{"formula": "a-InGaZnO4 model prepared by cooling at 270 K/ps", "case": "H atom (neighbours Ga at 1.64 Å (which has 3 O), Zn at 1.86 Å (3 O); nearest O at 2.52 and 2.71 Å) at an O vacancy holding one H (charge +1; as H on metal; the missing O was bonded to 1 Ga and 3 Zn; nearest metals Ga at 1.8 Å, Zn at 2.1 Å, Zn at 2.3 Å, Zn at 2.8 Å and Zn at 2.9 Å)", "xc": "HSE06 on r²SCAN geometries", "remark": "such values missed their lab check, which had only other elements; a learned potential made the glass", "nuclear quadrupole coupling constant C_Q of ²H [MHz]": 0.061, "quadrupole asymmetry parameter η": 0.44}
{"formula": "a free-standing (100) film of 2 cation layers cut from polar orthorhombic (Pca21) HfO2", "case": "polar axis c, in-plane lattice relaxed, with areas as cut, bare", "xc": "r²SCAN+rVV10", "remark": "not checked against measurements; the film left that phase as it relaxed, and what it became depends on the search", "surface excess energy per unit area relative to the parent crystal, averaged over both sides [J/m^2]": 1.127, "energy difference E − E_m (m: bulk monoclinic P21/c phase) [meV per cation]": 933.5, "vacuum-level difference ΔE_vac between the two sides (absolute value) [eV]": 0.00}
{"formula": "H-precovered Si(001)-(2×1), reaction site excepted, with one Sn atom as the nearest non-bonded top-layer neighbour of like type", "case": "reaction SiH2Cl2(g) → SiH2Cl* + Cl* (dissociative adsorption) at the two atoms of one dimer (bare Si and bare Si), 2.36 nm² cell", "xc": "transition-state theory on HSE06-D3(BJ)//r²SCAN+rVV10", "remark": "r2SCAN+rVV10 missed its lab check on barriers", "log10 of the rate in s⁻¹ per unoccupied site for gas-phase reactant at 1 Torr crossing the barrier at 400 °C": 4.6, "log10 of the rate in s⁻¹ per unoccupied site for gas-phase reactant at 1 Torr crossing the barrier at 600 °C": 3.9, "log10 of the rate in s⁻¹ per unoccupied site for gas-phase reactant at 1 Torr crossing the barrier at 800 °C": 3.5, "log10 of the rate in s⁻¹ per unoccupied site for gas-phase reactant at 1 Torr crossing the barrier at 1000 °C": 3.2}
{"formula": "gaseous germanium tetraiodide (GeI4)", "case": "I atom (bonded to Ge; one of 4 alike), isolated molecule", "xc": "RPBE ΔSCF on r²SCAN+rVV10 geometries", "I 3d5/2 core ionization energy (vacuum-level reference, calibrated using one measured peak) [eV]": 626.33, "I 3d5/2 core-electron binding energy shift (ΔCEBE) relative to I bound to H in an isolated HI molecule [eV]": -1.23}
{"formula": "the gas-phase dissociation Zr(OH)4 → Zr(OH)3 + OH", "xc": "ωB97M-V//ωB97X-D3(BJ)", "remark": "not checked against measurements", "bond strength (BDE, 0 K) [eV]": 5.39}
{"formula": "pair of neutral Zn and Ba atoms in vacuum", "case": "lowest electronic state found, head-on collision, by centre-of-mass energy", "xc": "scalar-relativistic r²SCAN", "remark": "not checked against measurements", "distance of closest approach at 1000 eV [Å]": 0.651, "distance of closest approach at 3000 eV [Å]": 0.4631}
{"formula": "polar orthorhombic (Pca21) HfO2 with Ca on 3.12% of the cation sites and compensating vacancies on 1.56% of the O sites", "case": "(111) film at 0% biaxial strain, one quasi-random Hf31CaO63 cell, uniform polarization reversal through the tetragonal structure", "xc": "HSE06 on r²SCAN+rVV10 geometries", "calculated band gap E_g (at the transition state) [eV]": 5.78}
{"formula": "initially bare TiN(100), after replacing 5.6 N per nm² by 2 O each", "case": "removal of one surface atom as TiO2(g), 0.71 nm² cell", "xc": "RPBE//r²SCAN+rVV10", "remark": "not checked against measurements; a rebuilt layer, which a real surface needn't reach; an upper bound", "E_removal (easiest site found, any ligands from the surface) [eV]": 5.72}